Within r2SCAN, Nb substituting for Hf (site 1 of 2) in Pb3Hf2TiO9 (P3m1) (1 in 4) is found to have a cell length a of 5.737 angstrom, a c-axis length of 7.091 angstrom, a doped-site bond distance d_avg, averaged over the 6 nearest neighbours of 2.021 angstrom and an atomic volume change ΔΩ/Ω_0 of -0.833 %. A C_P center (5-fold site) in orthorhombic tungsten diphosphide (C doping level: 6.25%) was studied in r2SCAN+SOC, where its N(E) within ~0.4 eV of E_F equals 0.196 states/eV per atom. the MgSc2Au4In(11-20) surface (R-3m, No. 166) (thickness t = 11.7 Å) was studied in r2SCAN+SOC (remark: doubtful: it includes the strain energy of another functional's geometry), where its surface formation energy equals 1.10 J/m2. Within MACE-MPA-0 (machine-learned potential), MgMn2Rh3 (P4/mmm, No. 123) is found to have a lowest Γ-point phonon frequency excluding acoustic modes (imaginary reported as negative) of 100.0 1/cm. Within r2SCAN, Ta3TiRu4Ni4Pt4 (Immm) is found to have a N(E) within ~0.4 eV of E_F of 0.705 states/eV per atom and a mixing energy relative to TaRuNiPt and TiRuNiPt in the Pmmm structure of -4.954 meV atom⁻¹. Within DD-r2SCANH, Cu3PS4 (Pmn21) is found to have a theoretical largest energy gap near the Fermi level of 2.216 eV and a theoretical HOMO-LUMO gap of 2.216 eV. An Al_Ge center in LaZn2GaGe (Cmme, No. 67) (1/6 substitution) was studied in r2SCAN, where its substitutional energy equals 0.38 eV. Within mBEEF, TiTaSe4 (P-1, No. 2) is found to have a N(E) within ~0.4 eV of E_F of 0.454 states/eV per atom. Within HSE06, SrCa5Se6 (C2/m, No. 12) is found to have a cell length a of 7.349 angstrom, a lattice parameter b of 12.73 angstrom, a c-axis length of 7.347 angstrom, a density of 3.905 g/cm^3, a nearest-neighbor distance averaged over all atoms of 2.960 angstrom and a lattice angle β of the conventional cell of 109.5 degrees. Li2RaGeSe4 (I-42m, No. 121) was studied in N12-SX, where its theoretical E_gap equals 2.50 eV. Within PBEsol, PtZnIn (F-43m, No. 216) is found to have a compression modulus of 114 GPa. ScHf2N3 (P-3m1, No. 164) was studied in r2SCAN, where its N(E) within ~0.2 eV of E_F equals 0.243 states/eV per atom. Pd5Au2Te (I4/mmm, No. 139) was studied in HSE06, where its N(E) within ~0.2 eV of E_F equals 0.438 states/eV per atom. Within r2SCANh, a neutral V_Au center (next to 3 As) in Sr2Au2PAs (P-6m2, No. 187) (calculated in a cell of 24 atoms) (remark: doubtful) is found to have a total spin moment m_s of the cell of 0.242 Bohr magnetons and a maximum local spin moment of 0.011 Bohr magnetons. The (110) surface of Sc2RhZn (Fm-3m) (6.9 Å film) was studied in WC (remark: doubtful: it includes the strain energy of another functional's geometry), where its surface formation energy equals 1.51 J/m2. A neutral O_i center in Ta7Ir (Pm-3, No. 200) (supercell of 32 atoms, under iridium-rich conditions) was studied in SevenNet-l3i5 (machine-learned potential), where its formation energy E_f equals 0.66 eV. Te2SeO7 (Pmn21) was studied in SevenNet-l3i5+D3(BJ) (machine-learned potential), where its lowest Γ-point phonon frequency excluding acoustic modes (imaginary reported as negative) equals 46.42 1/cm. A neutral Au_Ir center (site 3 of 3) in Ir5AuZn6 (Immm, No. 71) (calculated in a cell of 24 atoms) was studied in LDA, where its N(E) within ~0.4 eV of E_F equals 0.376 states/eV per atom. Ti4Nb2CN5 (C2/m) was studied in r2SCAN+D3(BJ), where its N(E) within ~0.4 eV of E_F equals 0.396 states/eV per atom. Within r2SCAN, a Cu_Zn center (next to 4 Ca and 4 Sr) in SrCa3Zn2 (P4mm, No. 99) (1/8 substitution) is found to have a substitutional energy of 0.57 eV. Within AM05, HfZr2ZnO (Cmc2_1, No. 36) is found to have a N(E) within ~0.4 eV of E_F of 0.680 states/eV per atom. A Cu_Au center (site 2 of 4) in Pt2PdAu9 (P4/mmm, No. 123) (1/18 substitution) was studied in r2SCAN, where its substitutional energy equals -0.17 eV. MgAl23N16As8 (P3m1) was studied in OFR2, where its N(E) within ~0.4 eV of E_F equals 0.082 states/eV per atom. A freestanding sheet of Sr2ZnO2I2 (I4/mmm, No. 139) (1-layer) was studied in r2SCAN+D3(BJ), where its cleaving energy equals 0.27 J/m2.